RbLi2PSeS3 (space group Cm, no. 8) | r2SCAN+D4 | static dielectric constant: 7
AuWTi (space group P-3m1, no. 164) | r²SCAN | calculated band gap: 0.0 eV
ordered Mg0.5Zn0.5Hf2 (space group P4/mmm, no. 123) | PET-OMat-S (machine-learned potential) | volume: 21 Å³ per atom
ordered Ca2NCl0.5I0.5 (space group P-6m2, no. 187), -3% uniaxial deformation along [11-20] | HSE (remark: without LO-TO splitting) | highest zone-center phonon frequency: 512 cm⁻¹
InAl3P3Bi (space group P3m1, no. 156), under 3 GPa pressure | r²SCAN (remark: without LO-TO splitting) | highest zone-center phonon frequency: 455 cm⁻¹
AgNa2Cl3 (space group Immm, no. 71), ε_biax = -1% in the (001) plane | HSE | lattice constant a: 3.961 Å | lattice constant b: 5.574 Å | lattice constant c: 12.03 Å | density: 3.253 g/cm³ | mean distance to the nearest neighbour: 2.787 Å | shortest distance from Cl to its first shell of neighbours: 2.787 Å
TaV2MoC4 (space group Pmm2, no. 25) | GGA-PBEsol (remark: without LO-TO splitting) | highest zone-center phonon frequency: 711 cm⁻¹
MgRuO4Cl (space group C2/m) | PBEsol+DMFT | calculated band gap: 0.0 eV
ScLiSTe (space group P3m1, no. 156) | MACE-MPA-0 (machine-learned potential) | formation energy: -1.4 eV per atom
BiAcRb2S4 (space group P2/m, no. 10), under 4 GPa pressure | r²SCAN | lattice constant a: 7.269 Å | lattice constant b: 4.210 Å | lattice constant c: 7.829 Å | density: 5.359 g/cm³ | mean distance to the nearest neighbour: 2.951 Å | shortest distance from Rb to its first shell of neighbours: 3.198 Å
NbPS (space group Immm, no. 71) | PBEsol+SOC | density of states within about 0.2 eV of the Fermi level: 0.586 states/eV per atom
Fe4La3CaC4 (space group I4mm, no. 107) | r²SCAN | volume: 17 Å³ per atom
Pt2Ir (space group I4/mmm, no. 139) | MS0 | volume: 14 Å³ per atom
In3C2 (space group R-3m) | PET-OMAD-S (machine-learned potential) | volume: 16 Å³ per atom
HfTi3Si2C6 (space group P3m1) | r²SCAN (remark: doubtful) | static dielectric constant: 21
InK2CsCl4 (space group P2/m, no. 10) | GGA-PBEsol | elastic Debye temperature: 171.7 K
RbK2ScCl6 (space group R-3), +1% uniaxial strain along [11-20] | LDA | energy relative to the unstrained cell: 0.157 meV/atom | uniaxial stress, positive in tension: 0.171 GPa
BiTlAg2I4Br2 (space group P1, no. 1) | DD-PBE0 | calculated smallest direct gap: 3.300 eV
Al3Mn5 (space group Im-3m, no. 229) | r²SCAN | density of states within about 0.2 eV of the Fermi level: 0.668 states/eV per atom | spin polarisation near the Fermi level: -35.95 % | largest spin moment on one atom: 3.644 μB
Ca3STe2 (space group I4/mmm, no. 139) | LDA | volume: 27 Å³ per atom
In2Sc2LaN5 (space group Imm2, no. 44) | GGA-PBEsol (remark: doubtful) | mean electron effective mass: 0.74 electron masses
ordered BeTe0.75Se0.25 (space group Amm2, no. 38), ε_biax = +2% in the (010) plane | HSE | volume: 23 Å³ per atom
AlGaVTi (space group Pmmm, no. 47) | GGA-PBEsol (remark: without LO-TO splitting) | highest zone-center phonon frequency: 343 cm⁻¹
anatase HfO2 (space group I4_1/amd, no. 141), under 6 GPa pressure | r²SCAN | change in volume: -2.843 %
BiAs3S6 (space group Pmc2_1, no. 26) | rVV10 | hole mass (harmonic mean over directions): 1.132 m_e | highest zone-centre vibration of the computed cell: 346.4 cm⁻¹
AuCaF5 (space group P-1, no. 2) | GGA-PBEsol | volume: 17 Å³ per atom
ordered Si0.5Ge0.1Sn0.4 (space group R3m, no. 160), under 1 GPa pressure | optB86b-vdW | calculated band gap: 0.0 eV
Zr3Si4C7 (space group R3m) | r2SCAN+rVV10+SOC | mean electron effective mass: 0.55 electron masses
Pd3Se2 (space group R32, no. 155) | WC | density of states within about 0.2 eV of the Fermi level: 0.395 states/eV per atom
InHgBr (space group F-43m, no. 216) | HSE | calculated band gap: 1.2 eV
Ti3Pd5 (space group P4/mmm), +0.8% biaxial strain in the (110) plane | MEAM (force field) | volume: 15 Å³ per atom
ordered Mg0.5Hg0.5S (space group R-3m, no. 166) | GW (G0W0@r2SCAN) | calculated smallest direct gap: 3.704 eV